{"formula": "amorphous Ba50Hf27Ta23 oxide", "xc": "r2SCAN+rVV10", "remark": "a learned potential made the glass", "mean Born effective charge (BEC) on barium atoms [e]": 2.76, "mean Born effective charge (BEC) on hafnium atoms [e]": 4.50, "mean Born effective charge (BEC) on oxygen atoms [e]": -2.27, "mean Born effective charge (BEC) on tantalum atoms [e]": 4.65}
{"formula": "P9Se91 glass", "xc": "r2SCAN+rVV10", "remark": "a learned potential made the glass", "mean Born effective charge (BEC) on phosphorus atoms [e]": 1.65, "mean Born effective charge (BEC) on selenium atoms [e]": -0.17}
{"formula": "Ge23P7Se39S31 glass", "xc": "r2SCAN+rVV10", "remark": "a learned potential made the glass", "mean Born effective charge (BEC) on germanium atoms [e]": 2.42, "mean Born effective charge (BEC) on phosphorus atoms [e]": 1.65, "mean Born effective charge (BEC) on sulfur atoms [e]": -1.23, "mean Born effective charge (BEC) on selenium atoms [e]": -0.74}
{"formula": "(Al2O3)0.754(TiO2)0.246 glass", "xc": "r2SCAN+rVV10", "remark": "a learned potential made the glass", "mean Born effective charge (BEC) on aluminum atoms [e]": 2.88, "mean Born effective charge (BEC) on oxygen atoms [e]": -1.95, "mean Born effective charge (BEC) on titanium atoms [e]": 4.08}
{"formula": "amorphous As35Ge23Se42", "xc": "r2SCAN+rVV10", "remark": "a learned potential made the glass", "mean Born effective charge (BEC) on arsenic atoms [e]": 0.27, "mean Born effective charge (BEC) on germanium atoms [e]": 2.13, "mean Born effective charge (BEC) on selenium atoms [e]": -1.38}
{"formula": "amorphous Zn–Sn–W–O (20.4 at.% Zn, 13.1 at.% Sn, 5 at.% W and 61.5 at.% O)", "xc": "r2SCAN+rVV10", "remark": "a learned potential made the glass", "mean Born effective charge (BEC) on oxygen atoms [e]": -2.05, "mean Born effective charge (BEC) on tin atoms [e]": 4.05, "mean Born effective charge (BEC) on tungsten atoms [e]": 5.64, "mean Born effective charge (BEC) on zinc atoms [e]": 2.23}